Simulation summary

| Formula | Space group | Case | Method | Remark | Result |
|---|---|---|---|---|---|
| H_i defect in amorphous In-W-Zn oxide, cation ratio In:W:Zn = 3:1:2 | - | mean over sites | HSE06 + transition-state theory with r2SCAN prefactors | a learned potential made the glass; not checked against measurements; in r2SCAN it would probably ionise first at some sites | log10(k/s⁻¹) of the lowest-barrier metal-to-metal H hop at 100 °C, q = -1 1.1; log10(k/s⁻¹) of the lowest-barrier metal-to-metal H hop at 250 °C, q = -1 4.5; log10(k/s⁻¹) of the lowest-barrier metal-to-metal H hop at 400 °C, q = -1 6.4 |
| amorphous oxide of Ga and Zn in the atomic ratio 1:2 | - | O atom (bonded to 4 Zn; 3.94 Å from the defect) at an O vacancy holding one H (charge +1; as H on metal; the missing O was bonded to 1 Ga and 3 Zn; nearest metals Ga at 1.8 Å, Zn at 2.3 Å, Zn at 2.4 Å, Zn at 2.5 Å and Zn at 3.6 Å) | DFT-r2SCAN | not checked against measurements; a learned potential made the glass; without the cell's charged background, about 0.2 eV higher per unit of positive charge; with the core hole its sign may differ | initial-state O 1s core-level binding energy shift relative to the O average in the defect-free film -0.45 eV; O 1s binding energy shift without final-state effects, relative to the same atom in the absence of the defect -0.30 eV |
| gaseous TiEtCl2 | - | name: dichloro(ethyl)titanium | G0W0@ωB97X-D3(BJ)//ωB97X-D3(BJ) | not checked against measurements | electron binding energy of occupied level 13, numbered downward from the highest with degenerate levels taken together 20.8 eV; electron binding energy of occupied level 14, numbered downward from the highest with degenerate levels taken together 24.0 eV; electron binding energy of occupied level 15, numbered downward from the highest with degenerate levels taken together 24.5 eV; electron binding energy of occupied level 16, numbered downward from the highest with degenerate levels taken together 24.8 eV |
| bixbyite In2O3 | Ia-3 | Se on O's site, net spin 1 μB at charge +3 and 0 μB at charge +2, in a metastable form at charge +2 | DFT-r2SCAN | it has rearranged away from the named sites; one charge is never the lowest (negative U); such barriers missed their lab check, and real ones can be far lower | classical e⁻ capture barrier (CCD curve crossing, q_initial = +3) 0.00 eV; non-radiative electron-capture barrier by Marcus theory, starting from charge state +3 0.00 eV |
| hafnon (HfSiO4) | - | N–Ti defect pair (N_O–Ti_Hf), charge 0, spin 1/2, about Cs symmetry, nucleus: Si with 3 O at 1.62 to 1.63 Å and 1 N at 1.73 Å, 1.73 Å from the atom with the most spin | DFT-HSE06 | the isotropic part lacks core polarization | eigenvalue of A(²⁹Si) closest to zero 31.1 MHz; intermediate-magnitude principal value of the ²⁹Si hyperfine tensor 31.6 MHz; ²⁹Si principal hyperfine coupling constant of largest magnitude 34.8 MHz |
| amorphous In-Ga oxide (In:Ga = 1:2) | - | O atom (bonded to 2 In and 1 Ga; 2.59 Å from the defect) at an O vacancy (charge +2; the missing O was bonded to 2 In and 2 Ga; nearest metals In at 2.0 Å, Ga at 2.3 Å, Ga at 2.4 Å, In at 2.5 Å and In at 3.5 Å) | HSE06 on r2SCAN geometries | such values missed their lab check; a learned potential made the glass | C_Q(¹⁷O) 6.28 MHz |
| dissociation of SiF2I* into SiFI* and F* on the Si-terminated HfSi(210) surface (lattice parameters b < c < a) | - | - | rev-vdW-DF2 | not checked against measurements | reaction energy relative to isolated adsorbed species, without coadsorbate interactions 0.04 eV |
| amorphous In-Ga-Zn oxide (In:Ga:Zn = 10:1:1) | - | O vacancy (charge +1; the missing O was bonded to 3 In; nearest metals In at 2.2 Å, In at 2.3 Å, In at 2.8 Å, Zn at 3.6 Å and In at 3.7 Å) | DFT-r2SCAN | not checked against measurements; a learned potential made the glass; it may ionize in a larger cell; this form is never the stable one in HSE06 | square root of the second central moment of the full EPR spectrum due to In, Ga and H hyperfine interactions 305.9 mT; standard deviation of the complete electron paramagnetic resonance line shape from hyperfine coupling to all indium, gallium and hydrogen nuclei but the single largest contributor 97.2 mT; unpaired-spin participation ratio relative to the cell size (about 180 atoms) 0.062 |
| Si3N4 on polar Al0.25Ga0.75N surfaces | - | Ga atom (bonded to 1 H at 1.55 Å and 3 N at 1.98 to 1.99 Å; bonded to the added H; 0.7 Å into the Al0.25Ga0.75N from the interface at the metal face (0001) of Al0.25Ga0.75N) at interstitial H (charge -1; 0.9 Å into the amorphous Si3N4 from the interface at the metal face (0001) of Al0.25Ga0.75N) in a stack | r2SCAN ΔSCF on HSE06 geometries | atoms' shifts narrowly missed their lab check; one small model of the interface; a bond of the stack has broken | change in the same atom's Ga 2p binding energy on introducing the defect -0.69 eV |
| amorphous In-Ga oxide (In:Ga = 1:5) | - | Ga atom (bonded to 4 O; to 5 O without the defect; 2.59 Å from the defect) at an O vacancy (charge 0; the missing O was bonded to 3 Ga; nearest metals Ga at 1.9 Å, Ga at 2.2 Å, Ga at 2.4 Å, Ga at 2.6 Å and Ga at 3.9 Å) | DFT-r2SCAN | not checked against measurements; a learned potential made the glass; with the core hole its sign may differ | initial-state Ga 1s core-level binding energy shift relative to the Ga average in the defect-free film -0.21 eV; Ga 1s binding energy shift without final-state effects, relative to the same atom in the absence of the defect -0.08 eV |
| heavily C-doped InAlP2 (P-4m2) with 6.25% substitution on the Al sublattice (6.8×10²⁰ cm⁻³) | - | ordered alloy, periodic array of neutral dopants, at the undoped r2SCAN lattice, site symmetry m, no spin-orbit coupling | DFT-r2SCAN | not checked against measurements; another form is close in energy, and other methods may prefer it; one dopant per cell can't show mixed charge states | number of free carriers per dopant atom in the host bands 0.00 |
| ZrN(100), initially unterminated, after 2.4 N/nm² were exchanged for 3 Cl each | - | 0.84 nm² cell | r2SCAN+rVV10 | - | vacuum level relative to the Fermi level 5.32 eV; work function change relative to the unmodified surface 3.03 eV |